Within r²SCAN on r²SCAN+rVV10 geometries, an m-ZrO2 (-111) slab in vacuum (P21/c, 6 cation layers) (bare, doped with 1 Si for Zr per 44 Å² cell, dopants in the second cation layer) (remark: not checked against measurements) is found to have a silicon doping energy ΔE for film + SiO2 (α-cristobalite) → doped film + ZrO2 (monoclinic) of 2.080 eV per Si and a vacuum-level offset of the doped film minus that of the undoped film (dopant-side face relative to the opposite face) of -0.14 eV. Tricarbonyl(trimethylenemethane)ruthenium adsorbed on a full inhibitor layer of acetylacetone (enol) (bound by Hacac + NH2* → C5H7O2* + NH3; 3.4 per nm²), less one molecule per cell, on amorphous Si3N4 surface with 4.3 NH2 nm⁻² and 4.3 NH nm⁻² (1.16 nm² cell, gas at 10 Pa) was studied in transition-state theory on ωB97M-V//r²SCAN+rVV10 (remark: not checked against measurements; one patch of a glass that a learned potential made; the slab has a lower form; with estimated vibrations), where its log₁₀ of the equilibrium fractional surface coverage of the undissociated molecule at 250 °C, reactions excluded equals -7.7. Within optB88-vdW//rev-vdW-DF2, MoH(EtCp)2 adsorbed on Mo(110) (remark: the same calculation in rev-vdW-DF2 missed its lab check) is found to have a formation energy referenced to solid Mo and gas-phase CH4 and H2 of 9.80 eV. oxygen vacancy (V_O) close to the interface between amorphous HfO2 and amorphous InGaZnO4 (6.5 Å into the amorphous InGaZnO4 from interface 2, at a site bonded to 1 Ga + 1 In + 1 Zn) was studied in HSE06 (remark: one site in one model; one charge is only metastable; the glass itself may hold the carrier; a nearby site is lower; a lower state of another sort isn't counted; a lower structure may be missing; this method missed its lab check), where its (+2/+1) charge transition level above the VBM of amorphous InGaZnO4 equals 2.69 eV, its trap level (+2/+1) below EC of a-InGaZnO4 equals -0.07 eV, its (+2/+1) charge transition level above the VBM of amorphous HfO2 equals 2.13 eV and its trap level (+2/+1) below EC of a-HfO2 equals 3.42 eV. An In atom (bonded to 4 O; 3.03 Å from the defect) at an O vacancy holding two H (charge +2; as one H on metal and a hydroxyl; the missing O was bonded to 1 In, 1 Ga and 1 Zn; nearest metals Ga at 1.6 Å, Zn at 2.0 Å, Zn at 3.0 Å, In at 3.0 Å and In at 3.6 Å) in reduced-density amorphous InGaZnO4 (ρ = 5.24 g cm⁻³) was studied in r2SCAN (remark: such values missed their lab check, which had only other elements; a learned potential made the glass), where its ¹¹⁵In NQCC (C_Q) equals 465 MHz and its electric-field-gradient (EFG) asymmetry η equals 0.15. O_i in Ta2N (P-31m) (another low site, O next to 4 Ta and 3 N, 1.64 Å from the nearest ideal Ta site) was studied in r2SCAN (remark: not checked against measurements), where its energy above the r2SCAN ground-state configuration (O coordinated by 6 Ta and 2 N, ZPE not included) equals 0.05 eV. An N atom (bonded to N and O) of intact adsorbed N2O on HfO2 (amorphous, 6.7 surface OH per nm²) (coverage 0.84 per nm²) was studied in r²SCAN on r²SCAN+rVV10 geometries (remark: one small patch, and a learned potential made the glass), where its ground-state partial charge on N from Bader analysis equals -0.02 e. An In atom (with a share of the trapped electrons; neighbours O at 2.12, 2.17, 2.20 and 2.26 Å; nearest metal In at 3.04 Å; 4.05 Å from the defect) at interstitial H (charge -1; as a hydroxyl; nearest metals In at 2.6 Å, In at 2.7 Å, In at 2.8 Å, In at 2.9 Å and In at 2.9 Å) in amorphous In2O3 was studied in r2SCAN (remark: a learned potential made the glass; it may ionize in a larger cell; metals trap two of the electrons, and in HSE06 such forms are almost never as stable as charge +1; includes a lasting rearrangement of the glass), where its gain ΔNs in sphere-integrated s-state occupation, referenced to the same atom in the defect-free system equals 0.08. Br/Cu(111) with 9.1 Br atoms nm⁻² adsorbed on the originally clean surface (0.66 nm² cell) was studied in r²SCAN+rVV10 (remark: a rebuilt layer, which a real surface needn't reach; this method missed its lab check on level shifts), where its work function equals 6.52 eV and its work function change upon surface modification equals 1.57 eV. A Si dangling bond (backed by three Si, a centre of the Pb family) near the interface of Si2N2O/Si(001) (0.8 Å into the Si from interface 1, total charge 0, reaction: Si-H + H′2 → Si-H′ + HH′) was studied in r2SCAN (remark: one path at one site in one model; only H's modes are counted; the same calculation in HSE06 missed its lab check), where its forward-barrier shift from zero-point motion with hydrogen equals -0.057 eV, its zero-point energy of the transition state minus that of the reactant state, with deuterium equals -0.041 eV, its ZPVE correction to the reverse reaction barrier with H equals -0.055 eV, its zero-point shift of the backward barrier, ²H equals -0.039 eV, its ΔZPE of reaction for H equals -0.002 eV and its ZPE(final state) − ZPE(initial state), D isotope equals -0.002 eV. the gas-phase dissociation SiEt(NMe2)2 → Si(NMe2)2 + C2H5 was studied in PBE0-D3(BJ)//ωB97X-D3(BJ) (remark: not checked against measurements), where its 0 K bond dissociation energy equals 1.66 eV. Within LAK on r²SCAN geometries, Si-doped InP (F-43m, 6.25% of P sites substituted, 1.2×10²¹ cm⁻³) (periodic array of neutral dopants, at the undoped r2SCAN+rVV10 lattice, no spin-orbit coupling) (remark: not checked against measurements) is found to have an energy difference between the valence band edge and the Fermi level (Ev − EF) of 0.206 eV and a depth of the Fermi level below the CBM of 1.723 eV. Within LAK on r²SCAN geometries, an O atom (bonded to 1 In and 2 Ga; 2.70 Å from the defect) at interstitial H (charge -1; as H on metal; nearest metals In at 1.8 Å, Ga at 2.7 Å, In at 2.9 Å, Ga at 3.3 Å and Ga at 3.7 Å) in amorphous mixed oxide of indium, gallium and zinc in the atomic proportions 2:2:1 (remark: such values missed their lab check; a learned potential made the glass; usually not the lowest form at this charge; includes a lasting rearrangement of the glass) is found to have a ¹⁷O QCC (C_Q) of 5.62 MHz. Within RPBE//r²SCAN+rVV10, the reaction SiH2(g) → SiH2* (addition to dangling bonds; the Si atom bridges the two sites) at the two atoms of one dimer (bare Ge and bare Ge) on 2×1-reconstructed clean Ge(001) (2.56 nm² cell) (remark: not checked against measurements; a structure isn't fully relaxed) is found to have an energy of the product relative to the separated reactants of -2.31 eV. Within RPBE on rescaled r²SCAN geometries, C_i migration in V (Im-3m) (remark: the same calculation in r2SCAN missed its lab check on diffusivities; run without spin, though r2SCAN would give the crystal moments) is found to have an activation barrier for 3D migration neglecting zero-point vibrational energy of 1.14 eV and an activation energy for three-dimensional migration including r2SCAN zero-point energy of 1.10 eV. Within HSE06, Ta_Hf in zircon-type HfSiO4 (remark: this method missed its lab check) is found to have a highest stable charge q of 1 e and a minimum stable charge q_min of -1 e.